At the HSE06+D3(BJ) level, ZnGeN2 (space group R-3m) shows a computed smallest direct gap of 2.358 eV. When ZnGeN2 (Pna21) is measured, the band gap is 3.4 eV (vapor-liquid-solid grown, photoluminescence).
At the MS2 level, a (11-20) slab of Ga2NP (space group R3m) (d_slab = 7.0 Å) (remark: doubtful: it includes the strain energy of another functional's geometry) shows a surface energy of 0.6 J/m².
According to GGA-PBEsol, a (11-20) slab of ordered CdSe0.2Te0.8 (space group R3m) (d_slab = 4.5 Å) has an ionization potential of 5.4 eV.
According to GGA-PBE, the (010) surface of BiNbO4 (space group P2/c) (5.7 Å film) has a surface energy of 0.3 J/m².
At the r2SCAN+rVV10 level, the neutral selenium self-interstitial in 2H-WSe2 (24-atom simulation cell, W-rich chemical potentials) (remark: doubtful: it includes the strain energy of another functional's geometry) shows a defect formation energy of 5.3 eV.
According to GGA-PBEsol, a (11-20) slab of TiMoN2 (space group P-6m2) (d_slab = 5.7 Å) has a mean distance to the nearest neighbour of 2.033 Å, a distance between the film's outermost nuclei of 4.163 Å and a shortest distance between two atoms of 1.973 Å.
At the GGA-PBEsol level, a neutral yttrium vacancy (site 1 of 2) in SmY (space group P-6m2) (32-atom supercell) shows a mean outward shift of the defect site's first shell of neighbours of -0.034 Å and a largest shift of a host atom of 0.075 Å.
According to HSE06, β-H2NiO2 has a net moment of 0.4 μB per atom.
At the GGA-PBE level, FePdSn3Pb (space group C2) shows a density of states within about 0.4 eV of the Fermi level of 0.631 states/eV per atom, a spin polarisation near the Fermi level of -29.76 % and a largest spin moment on one atom of 1.867 μB.
According to r²SCAN, a neutral Pt vacancy in pyrite-type PtSb2 (space group Pa-3) (24-atom cell, Sb-rich) has a defect formation energy of 2.1 eV.
At the GGA-PBE level, a neutral molybdenum vacancy in a sheet of MoTe2 (36-atom simulation cell, Te-rich chemical potentials) shows a defect formation energy of 3.1 eV.
At the GGA-PBEsol level, Ta2Nb2C3 (space group Cm) shows a density of states within about 0.4 eV of the Fermi level of 0.354 states/eV per atom.
At the r²SCAN level, rock-salt HfN (space group Fm-3m) shows a bulk modulus of 292 GPa. As measured, it has a bulk modulus of 306 GPa (rock salt, from single-crystal elastic constants).
According to EAM (force field), a (10-10) slab of CoNi (space group R-3m) (d_slab = 5.6 Å) has a surface energy of 2.1 J/m².
At the GGA-PBE level, a (11-20) slab of MgSiN2 (space group R-3m) (d_slab = 8.5 Å) shows an electron affinity of 2.3 eV.
According to SCAN, Cd6Te5Se (space group P31m) (remark: doubtful: it includes the strain energy of another functional's geometry) has an energy of formation of -0.5 eV per atom.
According to HSEsol, Al6As2PSb3 (space group P31m) has a computed band gap of 0.9 eV.
According to GGA-PBE, the (11-20) surface of ZnSiN2 (space group R3m) (9.2 Å film) has a mean distance to the nearest neighbour of 1.771 Å, a distance between the film's outermost nuclei of 8.518 Å and a shortest distance between two atoms of 1.644 Å.
According to GGA-PBE, KSrCO3F (space group Amm2) (ε_biaxial = +2%, strain plane (11-20)) has a lattice constant a of 4.862 Å, a lattice constant b of 5.244 Å and a lattice constant c of 9.411 Å.
According to GGA-PBEsol, GaB3N2P2 (space group Cm) has a lattice constant a of 12.05 Å, a lattice constant b of 2.884 Å, a lattice constant c of 10.12 Å, a density of 3.636 g/cm³, a mean distance to the nearest neighbour of 1.674 Å and a β of the conventional cell of 93.08 °.
At the r2SCAN+D3(BJ) level, an ultrathin sheet of ordered SnS0.5Se1.5 (space group Pc) (1 layer thick) shows a mean distance to the nearest neighbour of 2.644 Å, a height between the outermost atoms of 3.191 Å, a lattice constant a of 6.544 Å and a lattice constant b of 7.561 Å.
According to PET-OMat-S (machine-learned potential), a neutral hafnium vacancy in ordered Hf0.5Zr0.5N (space group P-6m2) (supercell size: 36 atoms, reference: pure elements) has a defect formation energy of 3.7 eV.
At the GGA-PBEsol level, CoRuCu2Al8 (space group I4/mmm) shows a density of states within about 0.4 eV of the Fermi level of 0.507 states/eV per atom and an energy of mixing from RuCuAl4 and CoCuAl4 in the P4/mmm structure of 5.132 meV/atom.
At the LDA level, the (110) surface of VPtSi (space group F-43m) (10.2 Å film) shows a net moment of 0.1 μB per atom.
According to PBE+D3(BJ), an ultrathin sheet of ordered W0.5Mo0.5Te2 (space group Pm) (2-layer slab) has a mean distance to the nearest neighbour of 2.741 Å, a height between the outermost atoms of 10.99 Å and a mean spacing of the layers of 6.834 Å.
According to GGA-PBEsol, a (110) slab of zinc-blende BP (space group F-43m) (d_slab = 11.3 Å) has an ionization potential of 5.6 eV.
According to PET-OMat-S (machine-learned potential), the (11-20) surface of PdNi (space group P-6m2) (5.4 Å film) has a surface energy of 1.7 J/m².
At the GGA-PBEsol level, a (101) slab of RuNiSi4 (space group P4/mmm) (d_slab = 9.5 Å) shows a surface energy of 1.4 J/m².
At the rVV10 level, Te substituting for Se (next to 3 Zr) in ZrMoSe4 (space group P-6m2) (1 in 16) (remark: doubtful: the average over energy may be far from the value at the Fermi level itself, and can even change the other way) shows a density of states within about 0.4 eV of the Fermi level of 0.292 states/eV per atom.
At the PW91 level, a (111) slab of awaruite (Ni3Fe) (d_slab = 6.0 Å) (remark: doubtful: it includes the strain energy of another functional's geometry) shows a surface energy of 2.0 J/m².
At the GGA-PBE level, NiBiP (space group Pca21) shows a density of states within about 0.4 eV of the Fermi level of 0.456 states/eV per atom.
According to SCC-DFTB (tight binding), Si-II has a density of states within about 0.2 eV of the Fermi level of 0.406 states/eV per atom and a mean Fermi velocity of 10.80 10⁵ m/s.